Formula  Symmetry  Theory  θ<sub>D</sub>^el [K]
rhombohedral Pd4 S1 Se7  R3  PET-OMat-S (machine-learned potential)  170.4
MgZnO2  P4/mmm  PET-OMat-S (machine-learned potential)  635.0
L12 PdPt<sub>3</sub>  -  WC  249.5
Hg8SSeTe6  Pmm2  MACE-MPA-0+D3(BJ) (machine-learned potential)  128.7